crystal & space group & case & method & remark & result & measured \\
\hline
Ti3Rh2Pd & P4/mmm, #123 & (110) facet, slab thickness = 8.2 Å & DFT-r2SCAN & - & average DOS within approximately ±0.2 eV of the Fermi level 1.079 states/eV per atom & - \\
ScNiSi3 & Cmmm, #65 & neutral Sc self-interstitial, relative to the pure elements, supercell of 50 atoms & DFT-PBEsol & - & E_form 1.2 eV & - \\
Hg2Zn5Se2Te5 & P1, #1 & Al substitutional on Hg (next to 4 Te), substituted fraction x = 1/4 & DFT-HSE06 & doubtful: it includes the strain energy of another functional's geometry & substitutional energy 0.4 eV & - \\
Li3MoO3F3 & R3, #146 & - & PBEsol+DMFT & - & largest local d moment surviving at long times in the paramagnet 0.053 μ_B; largest equal-time local magnetic moment of any d shell 1.538 μ_B & - \\
MgCdSSe & Pm, #6 & (010) facet, slab thickness = 18.7 Å & DFT-r2SCAN & - & calculated smallest direct gap 2.452 eV & - \\
Mg2MnIr5B2 & P4/mbm, #127 & Pd substitutional on Ir (4-fold site), substituted fraction x = 1/20 & vdW-DF2 & not the ground state & average DOS within approximately ±0.4 eV of the Fermi level 0.376 states/eV per atom; degree of spin polarisation around EF 31.58 %; total magnetization of the cell 12.88 μ_B; maximum site-projected spin moment 3.043 μ_B & - \\
Cd2OS & I-42d & (110) surface, 5.8 Å film & SevenNet-l3i5 (machine-learned potential) & - & γ_surf 0.5 J/m² & - \\
Ba3Se2Po & P-3m1 & (10-10) surface, 12.3 Å film & DFT-r2SCAN & - & E_vac − E_VBM 3.9 eV & - \\
UNi2P2 & I4/mmm & - & PBEsol+SOC & - & average DOS within approximately ±0.4 eV of the Fermi level 1.325 states/eV per atom; maximum site-projected spin moment 1.158 μ_B; largest orbital moment magnitude on any atom 1.347 μ_B & - \\
CuAsO4 & I-4, #82 & neutral Cu-on-As antisite, 24-atom supercell & PBEsol+DMFT & - & largest local d moment surviving at long times in the paramagnet 0.271 μ_B; largest equal-time local magnetic moment of any d shell 0.982 μ_B & - \\
Ta2MoCo9 & P-3m1, #164 & - & DFT-PBEsol & - & bulk modulus K 281 GPa & - \\
LiNbO3-type magnesium titanate & R3c, #161 & - & vdW-DF-C09 & - & calculated widest DOS gap near the Fermi level EF 3.486 eV; calculated energy gap between occupied and unoccupied states 3.486 eV & MgTiO3 (geikielite, R-3): band gap = 3.7 eV \\
Ti2MoSi2 & P4/mbm, #127 & Cr substitutional on Mo, substituted fraction x = 1/6 & r²SCAN+rVV10 & - & substitutional energy 0.9 eV & - \\
Ta2Mo9 & P-1, #2 & (100) facet, slab thickness = 15.5 Å & DFT-r2SCAN & - & γ_surf 3.5 J/m² & - \\
Au2SnSb & R3m, #160 & - & DFT-PBEsol & without LO-TO splitting & highest-frequency Γ mode without LO–TO splitting 126 1/cm & - \\
Ac2Cd2AsPO2 & Imma & - & DFT-r2SCAN & - & direction-averaged hole mass mh (harmonic mean) 0.349 m_0; energy of mixing ΔE_mix (reference states: AcCdPO and AcCdAsO, both in space group P4/nmm) 1.442 meV per atom & - \\
TiSnPt2Se8 & Cm & - & r²SCAN+D3(BJ) & - & volume 23 Å3/atom & - \\
delafossite CuAlO2 & R-3m & Ru substituting for Al, 1 in 7 & r²SCAN+D3(BJ) & - & substitutional energy 6.5 eV & - \\
MgBeZnTe3 & P3m1, #156 & (11-20) facet, slab thickness = 8.5 Å & DFT-PBEsol & - & γ_surf 0.3 J/m² & - \\
Sr3IrN3 & P63/m & neutral O interstitial, 28-atom cell & DFT-r2SCAN & - & average DOS within approximately ±0.4 eV of the Fermi level 0.563 states/eV per atom & - \\
Nb10Ga3Sn3 & P1, #1 & neutral Ga-site vacancy (next to 2 Ga and 8 Nb), relative to the pure elements, supercell of 32 atoms & DFT-PBEsol & - & E_form 3.3 eV & - \\
Ca2AgGaN & P21/m & - & DFT-PBEsol & - & volume 19 Å3/atom & - \\
TiVCSi & Pmm2, #25 & neutral vanadium-on-Ti antisite (12-fold site), relative to the pure elements, supercell of 32 atoms & DFT-r2SCAN & - & E_form 0.4 eV & - \\
V5Ga3 & I-4m2 & (100) surface, 7.3 Å film & DFT-HSE06 & - & work function Φ 4.4 eV & - \\
ZrPtAl & P-62c & neutral Xe interstitial, 36-atom cell & DFT-PBEsol & doubtful: the average over energy may be far from the value at the Fermi level itself, and can even change the other way & average DOS within approximately ±0.4 eV of the Fermi level 0.464 states/eV per atom & - \\
Ga4Al4ON7 & R3m, #160 & intermediate pair configuration & optB88-vdW & doubtful: it includes the strain energy of another functional's geometry & energy change ΔE on forming the pair from isolated defects 0.434 eV & - \\
NaRhSe2 & R-3m, #166 & - & DFT-HSE06 & - & cell parameter a 3.757 Å; cell length c 19.93 Å; volumetric mass density 5.802 g/cc; mean nearest-neighbour (NN) spacing 2.628 Å; average distance between Rh and its 6 nearest neighbours 2.505 Å & - \\
Hg7Se3Te4 & Cm, #8 & neutral Hg-site vacancy (site 1 of 7), relative to the pure elements, supercell of 42 atoms & DFT (LDA) & doubtful: it includes the strain energy of another functional's geometry & E_form 1.9 eV & - \\
Ru3PtGa4 & R-3m & (10-10) surface, 3.7 Å film & DFT-PBEsol & - & calculated band gap 0.0 eV & - \\
Pt4Ag & - & (101) film, about 10 Å thick ({531} on the underlying cubic axes), with Rh for the outermost Pt & DFT-HSE06 & - & average DOS within approximately ±0.2 eV of the Fermi level 0.399 states/eV per atom; degree of spin polarisation around EF -37.84 % & - \\
Ti2Cu3Al3 & Pmmm, #47 & neutral Cu-on-Ti antisite, relative to the pure elements, supercell of 32 atoms & DFT-PBEsol & - & E_form 1.0 eV & - \\
Sc8Si3Te4Se & R-3m & neutral Sc vacancy (next to 1 Se, 2 Si and 3 Te), 32-atom cell & DFT-HSE06 & - & average DOS within approximately ±0.4 eV of the Fermi level 0.184 states/eV per atom & - \\